First-principles data

Within transition-state theory on r2SCAN+rVV10, a single Ta adatom at a close-packed step of Ir(100) (remark: this method missed its lab check on barriers) is found to have a terrace hopping rate per path at 25 °C of 8e-15 s⁻¹, a terrace hopping rate per path at 100 °C of 1.7e-09 s⁻¹, a terrace hopping rate per path at 250 °C of 0.0019 s⁻¹ and a terrace hopping rate per path at 400 °C of 4.4 s⁻¹. a single In adatom at a B step (with a triangular microfacet) of Pd(111) was studied in transition-state theory on PBEsol (remark: the same calculation in r2SCAN+rVV10 missed its lab check on barriers; the program warned about an electronic state; only a scale, as the barrier is under 3 kT), where its terrace hopping rate per path at 250 °C equals 1.6e+11 s⁻¹ and its terrace hopping rate per path at 400 °C equals 2.5e+11 s⁻¹. Within transition-state theory on r2SCAN+rVV10 with PBEsol's prefactor, a single Sb adatom at a triangular-microfacet step edge (B step) on the (111) face of Pt (remark: this method missed its lab check on barriers; the slab's magnetism may be an artefact) is found to have a terrace hopping rate per path at 25 °C of 5.1e+06 s⁻¹, a terrace hopping rate per path at 100 °C of 7.1e+07 s⁻¹, a terrace hopping rate per path at 250 °C of 1.4e+09 s⁻¹ and a terrace hopping rate per path at 400 °C of 7.4e+09 s⁻¹. Within transition-state theory on RPBE with r2SCAN+rVV10's prefactor, a single In adatom at a close-packed step on vicinal Ag(100) (remark: the same calculation in r2SCAN+rVV10 missed its lab check on barriers) is found to have a terrace hopping rate per path at 25 °C of 2e+08 s⁻¹, a terrace hopping rate per path at 100 °C of 1.3e+09 s⁻¹, a terrace hopping rate per path at 250 °C of 1.1e+10 s⁻¹ and a terrace hopping rate per path at 400 °C of 3.7e+10 s⁻¹. Within transition-state theory on RPBE with PBEsol's prefactor, a single Bi adatom at a close-packed step on vicinal V(110) (remark: the same calculation in r2SCAN+rVV10 missed its lab check on barriers; the adatom is metastable, as it's lower once it enters or rearranges the surface; only a scale, as the barrier is under 3 kT) is found to have a terrace hopping rate per path at 250 °C of 7.7e+10 s⁻¹ and a terrace hopping rate per path at 400 °C of 1.3e+11 s⁻¹. Within transition-state theory on RPBE with r2SCAN+rVV10's prefactor, a single Zn adatom at a B step (with a triangular microfacet) of Cu(111) (remark: the same calculation in r2SCAN+rVV10 missed its lab check on barriers; only a scale, as the barrier is under 3 kT) is found to have a terrace hopping rate per path at 25 °C of 3.1e+11 s⁻¹, a terrace hopping rate per path at 100 °C of 4.3e+11 s⁻¹, a terrace hopping rate per path at 250 °C of 6.3e+11 s⁻¹ and a terrace hopping rate per path at 400 °C of 7.7e+11 s⁻¹.